First-principles data

crystal & symmetry & case & method & remark & ΔE$_f$ [eV] \\
\hline
indium nitride & - & neutral N vacancy (VN), In-rich limit, 36-atom supercell & MACE-MPA-0 (machine-learned potential) & - & 1.29 \\
HfZr$_2$S$_6$ & - & neutral S vacancy (VS) (next to 1 Hf and 2 Zr) in a sheet, pure-element reservoirs, 27-atom supercell & GGA-PBEsol & - & 3.05 \\
Sc$_2$In$_2$AlN$_5$ & #160 & neutral native N interstitial (N$_{\mathrm{i}}$), pure-element reservoirs, 40-atom supercell & GGA-PBEsol & - & 3.14 \\
GeSi4 & Cm & neutral Si interstitial, 30-atom cell, Si-rich & BLYP & doubtful: it includes the strain energy of another functional's geometry & 4.82 \\
Al4Sb3P & P-42m & neutral Sb interstitial, under -1% of biaxial strain in the (001) plane, 32-atom cell, from the pure elements & GGA-PBEsol & - & 2.91 \\
ScInN$_2$ & #12 & neutral Sc on the In site (ScIn), pure-element reservoirs, 32-atom supercell & DFT-LDA & doubtful: it includes the strain energy of another functional's geometry & -4.77 \\
HfSi4C5 & I-4 & neutral C vacancy (next to 4 Si), 40-atom cell, from the pure elements & revTPSS & doubtful: it includes the strain energy of another functional's geometry & 3.67 \\
Ga$_3$AlO$_6$ & #146 & neutral Ga vacancy (VGa) (site 1 of 3), pure-element reservoirs, 40-atom supercell & r²SCAN & doubtful: it includes the strain energy of another functional's geometry & 9.29 \\